crystal; symmetry; case; functional; result
ScAlPAs; Pmn21; -; optB88-vdW; computed band gap 0.00 eV
YSc4N5; R-3m; -1.5% biaxial strain in the (0001) plane; PET-OMAD-S (machine-learned potential); volume 11.5 Å³ per atom
Cd6GaBi; R-3m; -; rev-vdW-DF2; computed band gap 0.00 eV
orthorhombic ordered Hf0.5Ti0.5O2; No. 31; +0.75% equibiaxial strain in (001); GGA-PBEsol; "energy relative to the unstrained cell 0.632 meV/atom; mean in-plane stress, positive in tension 0.780 GPa"